Calculated properties

Calculations on the Sb2Te3 (0001)/SrH2 (001) heterojunction with r²SCAN+rVV10 with HSE06 band edges yield a valence band offset E_v(film) − E_v(substrate) of 0.635 eV and a conduction band offset E_c(film) − E_c(substrate) of -3.36 eV.

With r2SCAN, we obtain for the interface between PdSi and InAlAs2 (001) an interfacial energy per unit area (γ_int) of 0.667 J/m2.

With r²SCAN+rVV10, we obtain for the α-W (110)/NbGe2 (10-10) interface a W_sep of 4.01 J/m2, a shortest nearest-neighbour distance across the interface of 2.52 Å and a work function difference (film minus the substrate) of 0.974 eV.

With r²SCAN+rVV10, we obtain for the AlInAs2 (112) [zincblende (110)]/Ba2ZnO3 (001) interface, coincidence cell 3 a W_sep of 1.45 J/m2, a shortest nearest-neighbour distance across the interface of 1.75 Å and an interface dipole of 2.13 eV.

With r²SCAN+rVV10, we obtain for the Ta (110)/NaScO2 (10-14) interface a shortest nearest-neighbour distance across the interface of 2.08 Å and an interface dipole of 2.97 eV.

Calculations on I4/mmm Ba2ZrS4(001) on Pnma Ca2SiO4(100) with r²SCAN+rVV10 yield a W_sep of 0.907 J/m2, a shortest nearest-neighbour distance across the interface of 2.56 Å and an interface dipole of 1.02 eV.

With r²SCAN+rVV10, we obtain for the RuO2 (110)/CaSc2O4 (001) interface (remark: this method failed a lab check: work of separation) a W_sep of 0.980 J/m2.

Calculations on the Mg (0001)/KYS2 (0001) interface with r²SCAN+rVV10 (remark: this method failed a lab check: work of separation) yield a W_sep of 0.193 J/m2.

With r²SCAN+rVV10, we obtain for the TiN (100)/AlSb (110) interface (remark: this method failed a lab check: work of separation) a W_sep of 0.715 J/m2.

Calculations on the cubic C (110)/cubic ZnS (110) interface with r²SCAN+rVV10 yield a shortest nearest-neighbour distance across the interface of 1.87 Å.

With r²SCAN+rVV10 with HSE06 band edges, we obtain for MoSi2 (110)/BaMg2As2 (0001) (remark: this method failed a lab check: a barrier's change between two metals on one substrate) an n-type SBH of 0.284 eV and a p-type SBH of 1.29 eV.

With r²SCAN+rVV10, we obtain for I4/mmm TiH2(101) on Fm-3m NdSb(100) a W_sep of 1.16 J/m2, a shortest nearest-neighbour distance across the interface of 2.34 Å and a work function difference (film minus the substrate) of 0.0963 eV.

Calculations on the Ti2AlN (0001)/Ca3VN3 (010) interface with r²SCAN+rVV10 (remark: this method failed a lab check: work of separation) yield a W_sep of 2.16 J/m2.

With r2SCAN, we obtain for tetragonal BaO2 a formation energy from the elements of -2.09 eV per atom. As measured, it has a formation enthalpy of -634.3 kJ/mol, or -2.191 eV/atom (single crystal, 298 K).

With r²SCAN+rVV10, we obtain for the CdTe (100)/PbTe (100) interface a W_sep of 0.561 J/m2, a shortest nearest-neighbour distance across the interface of 3.14 Å and an interface dipole of 0.477 eV.

Calculations on Mn3Co4Al [#139] with r2SCAN yield a volume of 11.4 A^3/atom.